DFT results

Q: What does r2SCAN+rVV10 give for CsGaTe2 in C2/c?
A: The formation energy per atom is -0.90 eV atom⁻¹.